DFT results

| Compound | Case | Functional | Remark | Total electron impact ionisation cross-section at 100 eV [Å²] | Total electron impact ionisation cross-section at 200 eV [Å²] | Total electron impact ionisation cross-section at 500 eV [Å²] | Total electron impact ionisation cross-section at 1000 eV [Å²] |
|---|---|---|---|---|---|---|---|
| gaseous BOI | name: iodooxoboron | binary-encounter-Bethe (BEB) theory on Hartree-Fock orbitals with an ωB97M-V threshold | not checked against measurements | 7.03 | 5.48 | 3.18 | 1.92 |
| gaseous TaCl4(OAc) | name: (acetato)tetrachlorotantalum | binary-encounter-Bethe (BEB) theory on Hartree-Fock orbitals with an ωB97M-V threshold | not checked against measurements; Hartree-Fock's electronic state may differ from DFT's | 21.0 | 17.0 | 10.1 | 6.16 |
| gaseous AcOnBu | name: butyl acetate | binary-encounter-Bethe (BEB) theory on Hartree-Fock orbitals with an ωB97M-V threshold | not checked against measurements | 16.9 | 13.9 | 8.34 | 5.10 |
| gaseous InMe2F | name: fluorodimethylindium | binary-encounter-Bethe (BEB) theory on Hartree-Fock orbitals with an ωB97M-V threshold | not checked against measurements | 10.4 | 8.74 | 5.44 | 3.39 |
| gaseous TaCl2Br3 | name: tribromodichlorotantalum | binary-encounter-Bethe (BEB) theory on Hartree-Fock orbitals with an ωB97M-V threshold | not checked against measurements; Hartree-Fock's electronic state may differ from DFT's | 19.6 | 15.1 | 8.60 | 5.15 |
| gaseous NbF5(PH3) | name: pentafluoro(phosphine)niobium | binary-encounter-Bethe (BEB) theory on Hartree-Fock orbitals with an ωB97M-V threshold | not checked against measurements; Hartree-Fock's electronic state may differ from DFT's | 11.5 | 10.4 | 6.74 | 4.27 |
| gaseous MoH2Cl4 | name: tetrachlorodihydridomolybdenum | binary-encounter-Bethe (BEB) theory on Hartree-Fock orbitals with an ωB97M-V threshold | not checked against measurements; Hartree-Fock's electronic state may differ from DFT's | 16.3 | 12.8 | 7.42 | 4.48 |
| gaseous B(OEt)3 | name: triethoxyborane (TEB) | binary-encounter-Bethe (BEB) theory on Hartree-Fock orbitals with an ωB97M-V threshold | not checked against measurements | 21.4 | 17.6 | 10.6 | 6.49 |
| gaseous BMe3(AsH3) | name: (arsine)trimethylboron | binary-encounter-Bethe (BEB) theory on Hartree-Fock orbitals with an ωB97M-V threshold | not checked against measurements | 15.2 | 11.6 | 6.65 | 3.99 |
| gaseous RuFCl3 | name: trichlorofluororuthenium | binary-encounter-Bethe (BEB) theory on Hartree-Fock orbitals with an ωB97M-V threshold | not checked against measurements; Hartree-Fock's electronic state may differ from DFT's; a ground state's spin is unsure | 13.6 | 11.1 | 6.70 | 4.11 |
| gaseous CuO2 | name: copper dioxide | binary-encounter-Bethe (BEB) theory on Hartree-Fock orbitals with an ωB97M-V threshold | not checked against measurements; its ionization threshold is unsure; Hartree-Fock's electronic state may differ from DFT's; a ground state's spin is unsure | 5.41 | 4.97 | 3.39 | 2.22 |
| gaseous NbEtF4 | name: ethyltetrafluoroniobium | binary-encounter-Bethe (BEB) theory on Hartree-Fock orbitals with an ωB97M-V threshold | not checked against measurements; Hartree-Fock's electronic state may differ from DFT's | 11.9 | 10.6 | 6.80 | 4.29 |
| gaseous SiF3(hfac) | name: trifluoro(hexafluoroacetylacetonato)silane | binary-encounter-Bethe (BEB) theory on Hartree-Fock orbitals with an ωB97M-V threshold | not checked against measurements | 18.6 | 17.4 | 11.6 | 7.44 |
| gaseous HfCl3(OH) | name: trichloro(hydroxo)hafnium | binary-encounter-Bethe (BEB) theory on Hartree-Fock orbitals with an ωB97M-V threshold | not checked against measurements; Hartree-Fock's electronic state may differ from DFT's | 13.7 | 10.9 | 6.42 | 3.89 |
| gaseous CHCl3 | name: trichloromethane | binary-encounter-Bethe (BEB) theory on Hartree-Fock orbitals with an ωB97M-V threshold | not checked against measurements | 10.7 | 8.39 | 4.85 | 2.92 |
| gaseous SbO2F | name: fluorodioxoantimony | binary-encounter-Bethe (BEB) theory on Hartree-Fock orbitals with an ωB97M-V threshold | not checked against measurements | 6.76 | 5.87 | 3.70 | 2.31 |
| gaseous GeFBr | name: bromofluorogermylene | binary-encounter-Bethe (BEB) theory on Hartree-Fock orbitals with an ωB97M-V threshold | not checked against measurements | 7.54 | 5.89 | 3.44 | 2.08 |
| gaseous LaCl3(PH3) | name: trichloro(phosphine)lanthanum | binary-encounter-Bethe (BEB) theory on Hartree-Fock orbitals with an ωB97M-V threshold | not checked against measurements; Hartree-Fock's electronic state may differ from DFT's | 18.2 | 13.9 | 7.88 | 4.71 |
| gaseous AlH2(OiPr) | name: dihydrido(isopropoxo)aluminium | binary-encounter-Bethe (BEB) theory on Hartree-Fock orbitals with an ωB97M-V threshold | not checked against measurements | 12.6 | 9.96 | 5.83 | 3.53 |
| gaseous ZrF4(PH3) | name: tetrafluoro(phosphine)zirconium | binary-encounter-Bethe (BEB) theory on Hartree-Fock orbitals with an ωB97M-V threshold | not checked against measurements; Hartree-Fock's electronic state may differ from DFT's | 10.8 | 9.54 | 6.13 | 3.86 |
| gaseous AsCl3 | name: arsenic trichloride | binary-encounter-Bethe (BEB) theory on Hartree-Fock orbitals with an ωB97M-V threshold | not checked against measurements | 11.8 | 9.05 | 5.16 | 3.08 |
| gaseous NbFCl4 | name: tetrachlorofluoroniobium | binary-encounter-Bethe (BEB) theory on Hartree-Fock orbitals with an ωB97M-V threshold | not checked against measurements; Hartree-Fock's electronic state may differ from DFT's | 15.5 | 12.5 | 7.43 | 4.53 |
| gaseous GeCl2Br2 | name: dibromodichlorogermane | binary-encounter-Bethe (BEB) theory on Hartree-Fock orbitals with an ωB97M-V threshold | not checked against measurements | 15.1 | 11.5 | 6.49 | 3.87 |
| gaseous Bi(OH)3 | name: trihydroxobismuth | binary-encounter-Bethe (BEB) theory on Hartree-Fock orbitals with an ωB97M-V threshold | not checked against measurements | 8.93 | 7.47 | 4.57 | 2.82 |